Calculated properties

At the DFT (PBEsol) level, HfCoNiIn in F-43m shows a net magnetization of 0.17 μB per atom. At the HSE06 hybrid DFT level, CaCu3Si2Ge2O12 in C2/m shows a net magnetization of 0.15 μB per atom. At the r2SCAN+rVV10 level, Na2SrCoO4 in I-4 shows a net magnetization of 0.38 μB per atom. According to rev-vdW-DF2, ordered CrGaSe2.5S0.5 in Cm has a net magnetization of 0.60 μB per atom. At the optB88-vdW level, a (11-20) slab of Ir3Co in P-6m2 (6.7 Å film) shows a net magnetization of 0.45 μB per atom. At the MS2 level, Sr2FeRuO6 in Fm-3m shows a net magnetization of 0.77 μB per atom. At the HSE06 hybrid DFT level, a (100) slab of Rb2VF2Br4 in I4/mmm (11.2 Å film) shows a net magnetization of 0.11 μB per atom. According to r2SCAN+rVV10, a sheet of NbFeS5 in P21/m (2 layers) (remark: doubtful: the cell isn't fully relaxed) has a net magnetization of 0.22 μB per atom. According to DFT (PBEsol), a (100) slab of Mn2Pd6Ag in C2/m (4.1 Å film) (remark: not the ground state) has a net magnetization of 1.14 μB per atom. At the optPBE-vdW level, the (001) surface of Ir2Co in C2/m (12.0 Å film) shows a net magnetization of 0.56 μB per atom. According to DFT (PBEsol), the (11-20) surface of CoNi2InSb in P-6m2 (8.2 Å film) has a net magnetization of 0.16 μB per atom. According to AM05, a (11-20) slab of LaCo2 in P6/mmm (5.8 Å film) has a net magnetization of 0.73 μB per atom. According to r2SCAN+rVV10, the (001) surface of Mn3Ni2 in P4/mmm (7.6 Å film) has a net magnetization of 2.59 μB per atom. At the DFT (PBEsol) level, a (100) slab of SrCuMnGe2 in I-4m2 (8.4 Å film) shows a net magnetization of 0.67 μB per atom. According to v2-sregTM, a freestanding sheet of VSb3Se8 in R-3m (2 layers) has a net magnetization of 0.14 μB per atom. At the r2SCAN meta-GGA level, a (110) slab of FeCoGaSi in F-43m (3.9 Å film) shows a net magnetization of 0.79 μB per atom. At the DFT (PBEsol) level, a (10-11) slab of U2PN2 in P-3m1 (5.8 Å film) shows a net magnetization of 0.56 μB per atom. At the r2SCAN meta-GGA level, UOS in P4/nmm shows a net magnetization of 0.67 μB per atom. According to r2SCAN meta-GGA, a (10-10) slab of Ti5Co7 in P-3m1 (12.4 Å film) (remark: doubtful) has a net magnetization of 0.42 μB per atom. According to HSE06 hybrid DFT, NiCu in R-3m has a net magnetization of 0.40 μB per atom. At the DFT-LDA level, a (110)-oriented film of IrCoCuAl (about 8 Å thick) shows a net magnetization of 0.33 μB per atom. According to TASK, a freestanding sheet of ZrVS2Se2 in P2/m (2 layers) has a net magnetization of 0.18 μB per atom. At the MGGAC level, CrPt5 in P4/mmm shows a net magnetization of 0.55 μB per atom. At the optB88-vdW level, Ti2CrCN2 in Immm shows a net magnetization of 0.38 μB per atom. At the r2SCAN meta-GGA level, Mn2AlGaGe2 in Imma shows a net magnetization of 0.80 μB per atom. At the HSE06 hybrid DFT level, a (100) slab of SrFe2NAs in Cmcm (7.7 Å film) shows a net magnetization of 1.20 μB per atom. At the DFT (PBEsol) level, Mn2FeNiGe2 in Amm2 shows a net magnetization of 0.93 μB per atom. According to r2SCAN meta-GGA, Mg4Zn2CoNiF16 in P-1 has a net magnetization of 0.21 μB per atom. At the HSE03 level, a (311) slab of L12 FePd3 in Pm-3m (4.6 Å film) (remark: doubtful: the cells may be in different spin or electronic states, so their differences needn't come from the stated change) shows a net magnetization of 1.16 μB per atom. According to HISS, the (100) surface of KNaSmNbO5 in P4/nmm (5.6 Å film) has a net magnetization of 0.56 μB per atom. At the HSE06 hybrid DFT level, Mg2ZnNiF8 in P-1 shows a net magnetization of 0.17 μB per atom. At the DFT (PBEsol) level, a (010) slab of VO2 in Cmcm (10.4 Å film) shows a net magnetization of 0.33 μB per atom.